Task: estimate the r2SCAN result for HfSF (space group P2<sub>1</sub>3).
Answer: density 7.75 g/cm³, energy above competing phases 432 meV/atom, cohesive energy 5.71 eV/atom and states at Fermi level 0.18 per eV per atom

Task: estimate the r2SCAN+U result for CaCu<sub>2</sub>O<sub>4</sub> (space group Pbcm).
Answer: density 4.82 g/cm³ and energy above competing phases 22 meV/atom

Task: estimate the r2SCAN+rVV10 result for Cs<sub>4</sub>BeBiSb (space group R3m).
Answer: density 4.11 g/cm³, energy above competing phases 23 meV/atom and cohesive energy 2.24 eV/atom

Task: estimate the r2SCAN result for the cesium mercury tin telluride Cs2HgSnTe4 (space group #121).
Answer: density 5.60 g/cm³, energy above competing phases -10 meV/atom and cohesive energy 2.49 eV/atom

Q: What does r2SCAN give for RbMn<sub>4</sub>O<sub>8</sub> (space group P2/m)?
A: The density is 5.08 g/cm³, the energy above competing phases is 4 meV/atom and the cohesive energy is 4.88 eV/atom.

In the lab, Zn2SiO4 (willemite, R-3) shows a density of 4.04 g/cm³ (specific gravity of natural mineral).
Q: What does r2SCAN give for Zn<sub>2</sub>SiO<sub>4</sub> (space group Pmn2<sub>1</sub>)?
A: The density is 4.24 g/cm³, the energy above competing phases is 20 meV/atom and the cohesive energy is 4.95 eV/atom.

Task: estimate the PBEsol result for CdIn (space group Pm-3m).
Answer: density 7.88 g/cm³ and states at Fermi level 0.44 per eV per atom

Task: estimate the r2SCAN result for Li4NbO4 (space group I4/m).
Answer: density 3.22 g/cm³, energy above competing phases 106 meV/atom, cohesive energy 4.99 eV/atom and states at Fermi level 0.03 per eV per atom

Task: estimate the r2SCAN result for Ni<sub>3</sub>SeS<sub>2</sub> (space group Imm2).
Answer: density 5.30 g/cm³, energy above competing phases 80 meV/atom, cohesive energy 4.08 eV/atom and states at Fermi level 0.77 per eV per atom

Task: estimate the r2SCAN+U result for MnFe<sub>2</sub>TcO<sub>6</sub> (space group R3).
Answer: density 5.63 g/cm³

Task: estimate the r2SCAN result for DyMgSn (space group I4/mmm).
Answer: density 6.67 g/cm³, energy above competing phases -65 meV/atom and states at Fermi level 0.33 per eV per atom

Q: What does r2SCAN give for Hf<sub>4</sub>V<sub>3</sub>C<sub>3</sub>Cl<sub>8</sub> (space group P-3m1)?
A: The density is 5.86 g/cm³, the cohesive energy is 5.58 eV/atom and the states at Fermi level is 0.076 per eV per atom.

Task: estimate the r2SCAN result for IrAlSi<sub>6</sub> (space group R-3).
Answer: density 4.95 g/cm³ and cohesive energy 5.01 eV/atom

Task: estimate the r2SCAN+rVV10 result for Ba<sub>6</sub>IrPtBi (space group P312).
Answer: density 5.67 g/cm³, cohesive energy 3.81 eV/atom and states at Fermi level 1.058 per eV per atom

Task: estimate the r2SCAN result for CaAsPO<sub>6</sub> (space group P-6c2).
Answer: density 4.14 g/cm³, energy above competing phases 111 meV/atom and cohesive energy 5.04 eV/atom

Task: estimate the r2SCAN result for NaHg<sub>5</sub> (space group P6/mmm).
Answer: density 11.30 g/cm³, energy above competing phases 0 meV/atom, cohesive energy 0.72 eV/atom and states at Fermi level 0.35 per eV per atom